crystal & space group & case & method & remark & result \\
\hline
zinc-blende ZnSe & F-43m & O on Se's site, in the growth that favours it most & r2SCAN with HSE06 band edges & - & formation energy with Fermi level in mid gap 1.03 eV \\
IrV$_3$O$_9$ & C2/c & F$_\text{O}$ defect, frac. coords [0.1, 0.39, 0.91], Wyckoff symbol 8f & r2SCAN with HSE06 band edges & further charges may be stable & transition level above valence band (+1/0) 0.74 eV; transition level below conduction band (+1/0) 0.92 eV \\
TaS$_2$ (tantalum disulfide) & R$\bar{3}$m & (0001) surface plane, outermost layer S, subsurface Ta, S and S & r2SCAN+rVV10 & - & surface energy 0.19 J/m2 \\
CuNiO$_2$ & C2/m & (11$\bar{2}$) surface plane, outermost layer O, subsurface CuNi, from the bulk band edges & r2SCAN+U & - & electron affinity 3.82 eV \\
rocksalt yttrium monosulfide & Fm$\bar{3}$m & V$_\text{Y}^{×}$ defect, Y-rich regime & r²SCAN & - & unrelaxed formation energy 1.17 eV \\
RbCd$_3$Br$_7$ & C2/m & - & r2SCAN+rVV10 & - & volume 30.0 Å³/atom \\
ordered BeSnAs$_{0.5}$P$_{1.5}$ & C2 & (001) surface plane, outermost layer a half layer of As, subsurface Sn, from the bulk band edges & HSE06 & - & ionization potential 5.02 eV \\
chalcopyrite ZnSiSb$_2$ & - & Sb$_\text{Zn}$ defect & r2SCAN+rVV10 with HSE06 band edges & further charges may be stable & transition level above valence band (+2/+1) 0.15 eV; transition level below conduction band (+2/+1) 1.02 eV; transition level above valence band (+1/-1) 0.67 eV; transition level below conduction band (+1/-1) 0.51 eV; transition level above valence band (-1/-3) 1.17 eV; transition level below conduction band (-1/-3) 0.01 eV \\
YMgAl$_{0.238}$In$_{0.762}$ & P$\bar{6}$2m & random-alloy phase & r²SCAN & - & mean nearest neighbour distances (Y–Al) 3.19 Å; mean nearest neighbour distances (Y–In) 3.22 Å; mean nearest neighbour distances (Mg–Al) 2.89 Å; mean nearest neighbour distances (Mg–In) 2.93 Å \\
Sr$_2$LaPt & P4/nmm & (101) surface plane, outermost layer a half layer of Sr, subsurface Pt & r²SCAN & - & work function 2.71 eV \\
YbNi3 & R-3m & (10-11) surface, ending in half a plane of Yb over Ni & r²SCAN & - & moment within spheres of topmost atoms (Yb) 0.26 μB; moment within spheres of topmost atoms (Ni) 0.53 μB \\
BaNdGaO$_4$ & P2$_1$2$_1$2$_1$ & F$_\text{O}$ defect, Wyckoff site 4a, x = 0.24, y = 0.45, z = 0.3 & r2SCAN with HSE06 band edges & further charges may be stable; 4f levels left out & transition level above valence band (+1/-1) 4.20 eV; transition level below conduction band (+1/-1) 1.28 eV \\